{"compound": "thermal ALD of ScSi on Sc/Si-terminated ScSi(010) (axes c < a < b) from ScCp2Cl, then SiCl4, then H2", "system": "doses: 10 Pa for 2 s then 100 Pa for 10 s then 100 Pa for 10 s, with 5 s purges", "method": "a mean-field microkinetic model on RPBE//rev-vdW-DF2 (worse than guessing on published processes)", "remark": "this model missed its lab check; the model has no silicide that is richer in Si; the model has no sink for the precursor's carbon, so any that stays limits growth; some by-products' volatility is assumed; saturation is unsure, as dense layers rebuild the surface; no growth of ScSi; that may be false, as this functional puts deposition too far uphill", "net Sc growth per cycle (300 °C) [atoms/nm²]": 0.00, "net Sc growth per cycle (400 °C) [atoms/nm²]": -0.071}